Simulation summary

Ti3AlO [Pm-3m]; r2SCAN (remark: the magnetic order is undecided); maximum local magnetic moment: 0.28 μB; magnetisation μ0M: 0.24 T; unsigned degree of spin polarisation at EF: 31 %; energy advantage of parallel spin alignment over the best alternative arrangement: 2 meV per magnetic atom
Er3CuAl3Si2 [P-62m]; LDA; theoretical density: 7.34 g/cm³; E_compound − E_competing phases: -32 meV atom⁻¹; Fermi-level density of states: 0.42 per eV per atom
Al2GeSe [I-42d]; HSE06; calculated smallest valence-to-conduction band separation at the same k-point: 2.00 eV
KYHgSe3 [Cmcm]; r2SCAN+rVV10; magnetization M: 0.00 μB per atom
YCuW2O8 [P2/c]; HSEsol; calculated smallest valence-to-conduction band separation at the same k-point: 2.51 eV; calculated Eg (with SOC): 2.28 eV; theoretical density: 7.48 g/cm³; E_compound − E_competing phases: 17 meV atom⁻¹
(0001) CuGa15Si16O48 surface [P31m]; r2SCAN (remark: may be polar); surface energy: 1.32 J/m²
Cu16MnGa15Se24S8 [P1]; r2SCAN; atomic volume: 21.0 Å³ per atom
Ge3As2P [C2/m]; r2SCAN; magnetization M: 0.00 μB per atom
Sc5ZrCo4 [P4/mmm]; r2SCAN; atomic volume: 17.9 Å³ per atom
Ti6Ge5 [Ibam]; r2SCAN+rVV10; calculated band-gap energy: 0.00 eV
(121) Mn2Ga3 surface [P4/m]; RPBE; H adsorption energy (RPBE): -0.08 eV; OH adsorption energy using the revised PBE functional of Hammer, Hansen and Nørskov: -0.13 eV; E_ads(H) − E_ads(OH) (RPBE): 0.04 eV
ZrPd2Al5 [I4/mmm]; r2SCAN; bulk modulus B0: 130 GPa
Sc3GeSe2 [C2/m]; r2SCAN; magnetization M: 0.00 μB per atom
VCo4Be3 [Im-3m]; r2SCAN; average surface energy of the equilibrium crystal shape: 2.988 J/m²; Wulff shape flatness: 1; crystal elongation from the Wulff construction: 1; Wulff shape sphericity Ψ: 0.96; 5 nm particle formation energy: 0.030 eV atom⁻¹
Li4Ni3Fe3Sn2O16 [Cm]; r2SCAN+U; theoretical density: 5.08 g/cm³; E_compound − E_competing phases: 50 meV atom⁻¹
Sr5Mo2N7 [P-1]; a fit to the RPA's screening (on r2SCAN's bands); inverse screening length: 1.33 Å⁻¹
silver tellurite (Ag2TeO3) [P21/c]; r2SCAN; bulk modulus B0: 38 GPa
(101) Pd3P surface [Pnma]; RPBE; H adsorption energy (RPBE): -0.239 eV; CO adsorption energy using the revised PBE functional of Hammer, Hansen and Nørskov: -1.24 eV; E_ads(H) − E_ads(CO) (RPBE): 1.00 eV
YCu9Sn2 [P4/mbm]; r2SCAN; magnetization M: 0.00 μB per atom
Rb2AgNbTe4 [Fddd]; HSE06 with spin-orbit coupling; HSE06 direct–fundamental gap difference including SOC: 0.12 eV; Eg(HSE06) − Eg(HSE06+SOC): 0.08 eV
La3IrCd3 [Fd-3m]; r2SCAN; heat of formation: -0.55 eV atom⁻¹
α-SrSiO3 [C2/c]; r2SCAN, with faces that a learned potential relaxed and DFT didn't; 5 nm particle formation energy from slabs optimized with a machine learning potential rather than DFT: -3.154 eV atom⁻¹
LaPd2Ge2 [I4/mmm]; r2SCAN; atomic volume: 19.5 Å³ per atom
La3Pt8Ga3 [C2/m]; r2SCAN+rVV10; calculated band-gap energy: 0.00 eV